an isolated pair of neutral Al and In atoms, lowest electronic state found, relative to the separate atoms
functional: scalar-relativistic PBE0
remark: not checked against measurements
interaction energy ΔE_int at 0.5 Å: 1200.1 eV
interaction energy ΔE_int at 0.6 Å: 692.1 eV
interaction energy ΔE_int at 0.7 Å: 428.7 eV
interaction energy ΔE_int at 0.8 Å: 273.8 eV
interaction energy ΔE_int at 0.9 Å: 170.2 eV
interaction energy ΔE_int at 1 Å: 106.8 eV

Si-terminated NiSi2(111) slab carrying adsorbed Ni(CH3CH(CH3)NCHCNCH(CH3)CH3)
functional: optB88-vdW//rev-vdW-DF2
remark: the same calculation in rev-vdW-DF2 missed its lab check
reaction energy to form it from solid nickel and gaseous CH4, NH3 and H2: 6.17 eV

Si3N4/Si(001), N atom (bonded to 3 Si at 1.76 to 1.79 Å; 4.3 Å into the amorphous Si3N4 from the interface) in a stack
functional: r2SCAN ΔSCF on HSE06 geometries
remark: atoms' shifts narrowly missed their lab check; one small model of the interface
N 1s core-level shift with respect to the mean binding energy in the a-Si3N4 interior: 0.38 eV

nitrogen substituting for oxygen in amorphous indium gallium zinc oxide (In:Ga:Zn = 4:2:3), site bonds in the undoped host: Ga–O 1.85 Å, Zn–O 1.87 Å, In–O 2.14 Å, EF = E_VBM + Eg, atomic references ½N2 and ½O2
functional: HSE06
remark: a learned potential made the glass; not checked against measurements, and a related check on crystals missed; one site in one model
defect formation energy, q = +1: 5.43 eV
defect formation energy, q = -1: 4.01 eV

gas-phase reaction Ge(OtBu)4 + H2O → Ge(OH)(OtBu)3 + tBuOH
functional: transition-state theory on ωB97M-V//PBE0-D3(BJ)
remark: not checked against measurements; the barrier from the reactants' complex may be much higher
decadic logarithm of the rate per molecule (s⁻¹) at T = 200 °C with 100 Pa of the co-reactant: -7.3
decadic logarithm of the rate per molecule (s⁻¹) at T = 300 °C with 100 Pa of the co-reactant: -5.6
decadic logarithm of the rate per molecule (s⁻¹) at T = 400 °C with 100 Pa of the co-reactant: -4.4

a-SiO2 slab with 4.1 surface OH per nm², reaction O-[C8H11O2Si]* + MoO2Cl2 → O-MoOCl2(O[C8H11O2Si])* at a full inhibitor layer of trimethoxy(phenyl)silane (bound by SiPh(OMe)3 + H* → SiC8H11O2* + CH4O; 2.1 per nm²), supercell area of 1.45 nm²
functional: r2SCAN+rVV10
remark: one patch of a glass that a learned potential made; the slab has a lower form
shorter of the two Si-O distances involved in the reaction at the transition state: 1.80 Å
longer reacting Si-O distance at the transition state: 2.11 Å
Mo–O distance between the reacting atoms in the transition state: 2.10 Å

GaN (wurtzite), O content 12.5% of anion sites, compensating cation vacancies 4.17% of cation sites, no applied stress or strain, Ga46N42O6 cell, mono-domain
functional: LDA
remark: not checked against measurements
elastic constant C11: 326 GPa
elastic constant C12: 125 GPa
elastic constant C13: 92 GPa
elastic constant C33: 367 GPa
elastic constant C44: 87 GPa

Chevrel-phase Mo6S8Sn, DFT-r2SCAN optimised crystal structure
functional: PBEsol + Boltzmann transport with a constant mean free path
remark: the same calculation in r2SCAN missed its lab check; the mean Hall coefficient's sign depends on the scattering that is assumed
ordinary Hall coefficient for B ∥ a and ωcτ ≪ 1 at 295 K (RH < 0 for electrons): -0.909 ×10⁻¹⁰ m³/C
RH (ordinary, B → 0, B ∥ c, T = 295 K, negative if electron-like): 1.63 ×10⁻¹⁰ m³/C
ordinary ⟨RH⟩ (295 K, B → 0, orientation average): -0.063 ×10⁻¹⁰ m³/C

aminated monoclinic HfO2(001), with 3.8 bridging NH2 and 3.8 bridging OH per nm², band of the wag of NH2 bonded to two Hf (mixed with the twist of NH2 bonded to two Hf; 4 modes per cell), simulation cell of 1.1 nm²
functional: PBEsol
remark: not checked against measurements; rough, from few k-points
IR intensity per cell summed over both in-plane directions: 930 km/mol

Co(CH3NC(CH3)NCH2) adsorbed on Co/Si-terminated CoSi(100) precovered with 6.8 SiCl per nm², A = 1.17 nm²
functional: rev-vdW-DF2
remark: this method missed its lab check on clean surfaces; the layer has a lower arrangement that the search missed; it binds differently on the clean surface
change in adsorption energy relative to the clean surface (positive = weaker binding): 0.28 eV

bare W(110), ZrCl4 adsorbed on a full inhibitor layer of aniline (bound by aniline → C6H6N* + ½ H2; 2.0 per nm²), less one molecule per cell,, 1.48 nm² cell
functional: rev-vdW-DF2//r2SCAN+rVV10
remark: not checked against measurements
non-dissociative adsorption energy (negative if bound): -3.44 eV

CoF4(OH)(H2O)²⁻ (aq), six-coordinate octahedral, total spin 0
functional: B3LYP-D4/C-PCM with no outer waters
min. bond length (Co-F): 1.874 Å
maximum Co–F bond length: 1.885 Å
bond length R(Co–OH): 1.865 Å
Co–OH₂ distance: 2.030 Å

β-N4Si3, C substitutional on N adjacent to the N vacancy (C_N–V_N), charge +1, spin 1/2, on the N site with 3 Si at a mean 1.74 Å and the N site with 3 Si at a mean 1.74 Å, about C1 symmetry, nucleus: N with 3 Si at 1.73 to 1.74 Å, 2.89 Å from the atom with the most spin
functional: r2SCAN on HSE06 geometries
remark: this charge is never the stable one; in a test radical the isotropic part was over 25% off the all-electron value
¹⁴N Fermi contact hyperfine constant: 4.75 MHz
nitrogen-14 anisotropic hyperfine parameter (A∥ − a)/2: 1.31 MHz

Co adatom layer on Co/Si-terminated CoSi2(110), A = 1.21 nm²
functional: RPBE//rev-vdW-DF2
remark: not checked against measurements
ΔEf per adsorbate at 0.8 nm^-2 vs. Co(s), mean: -1.26 eV
ΔEf per adsorbate at 2.5 nm^-2 vs. Co(s), mean: -1.22 eV
ΔEf per adsorbate at 4.9 nm^-2 vs. Co(s), mean: -1.09 eV
ΔEf per adsorbate at 23.9 nm^-2 vs. Co(s), mean: 0.16 eV

Si(100) 2×1 with both atoms of every dimer bearing one H, etch step (*Si)SiI3 + I(g) → *Si• + SiI4(g) (I• breaking the last Si-Si back bond; once the site has reacted with 2 HI), cell area 1.18 nm²
functional: rev-vdW-DF2//r2SCAN+rVV10
remark: not checked against measurements; its electronic state is in doubt; other bonds change too
product desorption energy: 0.46 eV

tetragonal HfO2 (P42/nmc) with cation sites 6.25% occupied by Y and O sites 1.56% vacant for compensation and 1.56% vacant uncompensated, fully relaxed, single Hf30Y2O62 SQS
functional: r2SCAN+rVV10
remark: the tetragonal cell is distorted, and is tetragonal only on average; the atoms moved further after the cell was relaxed, which leaves some stress
average dynamical charge of Y, Born (transverse): 3.98 e
average dynamical charge of Hf, Born (transverse): 5.15 e
average dynamical charge of O, Born (transverse): -2.62 e

clean Ru(0001) surface, reaction [C4H7O]* + Ru(dmbd)(CO)3 → [C4H7O]Ru(dmbd)(CO)2* + CO (Ru(dmbd)(CO)3 = tricarbonyl(2,3-dimethylbutadiene)ruthenium) at a full inhibitor layer of butanal (bound by butanal → C4H7O* + ½ H2; 3.8 per nm²), less one molecule per cell,, surface cell area 1.57 nm², p = 10 Pa
functional: transition-state theory on r2SCAN+rVV10
remark: not checked against measurements; a spectator ligand has slipped on or left its metal; with estimated vibrations
log10 of the pre-exponential factor for the reaction from the adsorbed state in s⁻¹ at 250 °C: 13.1
log10 of the rate constant from the adsorbed state in s⁻¹ at 250 °C: 3.8

yttrium-doped wurtzite AlN (8.33% of cation sites), film orientation (0001), +2% biaxial strain, Al44Y4N48 simulation cell, one quasi-random structure
functional: r2SCAN+rVV10
cell volume per cation: 22.34 Å³
lattice constant ratio (c/a): 1.532
u_avg (wurtzite internal parameter): 0.3912
σin-plane, mean (+ tensile, − compressive): 7.8 GPa

amorphous ternary oxide containing indium and zinc in a mole ratio of 1 to 3, In atom (with a share of the trapped electrons; neighbours O at 2.09, 2.22, 2.28 and 2.34 Å; nearest metal In at 2.88 Å; 2.95 Å from the defect) at interstitial H (charge -1; as a hydroxyl; nearest metals Zn at 2.3 Å, Zn at 2.3 Å, Zn at 2.4 Å, Zn at 2.5 Å and Zn at 2.7 Å)
functional: r2SCAN
remark: a learned potential made the glass; it may ionize in a larger cell; metals trap two of the electrons, and in HSE06 such forms are almost never as stable as charge +1; includes a lasting rearrangement of the glass
sphere-projected s population difference for the same atom (defective minus defect-free): 0.10

amorphous In-Ga-Zn-O (In:Ga:Zn = 3:1:1), O atom (bonded to 3 In and 1 Ga; 3.85 Å from the defect) at an O vacancy holding two H (charge 0; as two H on metals; the missing O was bonded to 2 In and 2 Zn; nearest metals Zn at 1.9 Å, In at 2.2 Å, Zn at 2.5 Å, In at 2.5 Å and Zn at 3.0 Å)
functional: r2SCAN
remark: not checked against measurements; a learned potential made the glass; with the core hole its sign may differ
O 1s XPS binding energy shift (initial-state approximation) referenced to the mean of all O sites in the defect-free film: 0.30 eV
ΔEB(O 1s, initial state) with respect to the same site in the defect-free cell: 0.02 eV

fluorinated monoclinic ZrO2(-111), with 18.0 F per nm², etch step *ZrF5 + HF(g) → *ZrF5-F + H (on 1 O) (HF splitting its H-F bond), in-plane cell area of 1.33 nm²
functional: HSE06-D3(BJ)//r2SCAN+rVV10
remark: not checked against measurements; a surface atom is also pulled from its site; the surface is metastable, as it has a lower form
E(product) − E(separated reactants): 0.64 eV

SiH2SiH2 adsorbed on Si-terminated PtSi(011) (axes b < a < c)
functional: optB88-vdW//rev-vdW-DF2
remark: the same calculation in rev-vdW-DF2 missed its lab check
E_f (vs. SiH4(g), H2(g)): -1.46 eV

ZnInGaO4 (R3m), Er on Ga's site, ordered model, neutral
functional: r2SCAN + T-matrix
remark: not checked against measurements; the real, disordered material conducts heat much less well
phonon frequency at the scattering resonance: 2.3 THz

amorphous ternary oxide containing indium and gallium in a mole ratio of 1 to 5, O atom (bonded to 3 Ga at 1.80 to 1.94 Å), pristine, quenched model 2
functional: HSE06 on r2SCAN geometries
remark: such values missed their lab check; a learned potential made the glass
C_Q(¹⁷O): 5.16 MHz

ZnO (P63mc) with Al on 2.78% of the Zn sites (1.2×10²¹ cm⁻³), periodic array of neutral dopants, at the undoped r2SCAN lattice, no spin-orbit coupling
functional: TASK on r2SCAN geometries
remark: the same calculation in HSE06 missed its lab check
computed Δ(EC − EV) on doping for the host-like band edges: -0.046 eV

the gas-phase dissociative ionization e⁻ + Hf(NH2)(NMe2)3 → Hf(NMe2)3⁺ + NH2 + 2 e⁻
functional: ωB97M-V//ωB97X-D3(BJ)
remark: not checked against measurements
0 K thermochemical threshold energy: 9.92 eV

4H-CSi, native C interstitial adjacent to a H interstitial defect (C_i–H_i), 4H polytype, charge -1, C1 symmetry, local vibrational mode: the 4th highest of 7 found about its light atoms, a bend or wag of H across its bond to C
functional: r2SCAN
remark: further local modes may be missing
kinetic energy distribution (KED) fraction for the H atom in the defect: 0.85
squared amplitude of the mode's normalized mass-weighted eigenvector on one C atom 1.46 Å from the defect's C: 0.04
angle between the c axis and the displacement of the defect H atom: 71 degrees

clean Cu(111) surface, Sb atom (bonded to 3 C, and to 3 Cu of the surface) of intact adsorbed SbMe3, at a coverage of 1.14/nm²
functional: r2SCAN ΔSCF on r2SCAN+rVV10 geometries
remark: not checked against measurements
core-level Sb 3d5/2 binding-energy shift (relative to Sb bonded to 3 C in gaseous SbMe3, after adding the adsorbate-free surface's work function): -0.47 eV
initial-state part of the Sb 3d5/2 shift (relative to Sb bonded to 3 C in gaseous SbMe3, after adding the adsorbate-free surface's work function): 2.15 eV
final-state (screening) part of the Sb 3d5/2 shift (relative to Sb bonded to 3 C in gaseous SbMe3, after adding the adsorbate-free surface's work function): -2.62 eV

the gas-phase reaction WCl5 + B(OH)(OSiH3)2 → W(OB(OSiH3)2)Cl4 + HCl, second reactant: a molecular model of boron's hydroxyl; surface modeled: silica
functional: r2SCAN-D4//ωB97X-D3(BJ)
remark: not checked against measurements; strong spin-orbit coupling is left out
H(TS) − H(separated reactants) at 298 K on the doublet (S = 1/2) surface: 4.4 kJ/mol

polar o-phase (Pca21) Hf0.5Zr0.5O2 (101) film with 8 layers of metal ions and vacuum on both sides, polar axis: c, ordering: alternate Hf and Zr planes, adsorbate loading per face: 5 H2O per 37 Å²
functional: r2SCAN+rVV10
remark: not checked against measurements
ECoN in cation layer 7 (numbered from the positive face of the polarization): 6.7
ECoN in cation layer 8 (numbered from the positive face of the polarization): 6.6

gas-phase reaction Zr(NH2)4 → Zr(NH2)3 + NH2
functional: a collision-limit estimate on r2SCAN-D4//PBE0-D3(BJ)
remark: not checked against measurements
log₁₀ of the upper-bound high-pressure-limit rate coefficient in s⁻¹ at 200 °C: -25.5
log₁₀ of the upper-bound high-pressure-limit rate coefficient in s⁻¹ at 300 °C: -18.0
log₁₀ of the upper-bound high-pressure-limit rate coefficient in s⁻¹ at 400 °C: -12.7

Al2O3 on In0.5Ga0.5As(110), Ga dangling bond (backed by three As) (charge +1; 1.3 Å into the In0.5Ga0.5As from the interface; nearest its centre are Ga at 0.0 Å, As at 2.4 Å and As at 2.5 Å) in a stack
functional: PBEsol on HSE06 geometries
remark: atoms' shifts narrowly missed their lab check; one small model of the interface; the alloy is an ordered stand-in
defect-induced Ga 2p BE shift without final-state effects (mean of 2 atoms 4.1 Å from the defect center): 0.29 eV
initial-state shift in the 3d binding energy of one indium atom caused by the defect centered 4.2 Å away: 0.26 eV
initial-state shift in the 3d binding energy of one indium atom caused by the defect centered 4.3 Å away: 0.25 eV
initial-state shift in the 1s binding energy of one oxygen atom caused by the defect centered 4.3 Å away: 0.21 eV
defect-induced As 3d BE shift without final-state effects (mean of 2 atoms 4.3 Å from the defect center): 0.22 eV
initial-state shift in the 3d binding energy of one arsenic atom caused by the defect centered 4.5 Å away: 0.20 eV